Simulation summary

hydroxylated wurtzite ZnO(0001), with 5.6 bridging OH per nm², reaction O-H* + SiCl4 → O-SiCl3* + HCl (first ligand exchange), 1.08 nm² cell by r2SCAN+rVV10 (remark: the polar slab has an unscreened field; the saddle covers only part of the step) → ZPE contribution to E_a (from the adsorbed state) -0.01 eV, ZPE correction to the TS energy (relative to separated reactants) 0.05 eV
α-Al2O3(0001) bearing 15.3 bridging OH per nm² (hydroxylated), reaction O-H* + Al2Me6 → O-Al2Me5* + CH4 (first ligand exchange), 1.37 nm² cell by r2SCAN+rVV10 → ZPE contribution to E_a (from the adsorbed state) -0.13 eV, ZPE correction to the TS energy (relative to separated reactants) -0.02 eV, ZPE correction to the reaction energy from separated reactants to separated products -0.07 eV